* clean Ru(0001), reaction [C4H7O]* + Hf(NEtMe)4 → NEtMe* + [C4H7O]Hf(NEtMe)3* (Hf(NEtMe)4 = tetrakis(ethylmethylamido)hafnium) at a full inhibitor layer of butanal (bound by butanal → C4H7O* + ½ H2; 3.8 per nm²), less one molecule per cell,, surface cell area 1.57 nm²: r2SCAN+rVV10 transition-state Bader charge of the reacting Ru atom 0.22 e, transition-state Bader charge of the reacting O atom -1.24 e, transition-state Bader charge of the reacting Hf atom 2.45 e, transition-state Bader charge of the reacting N atom -1.10 e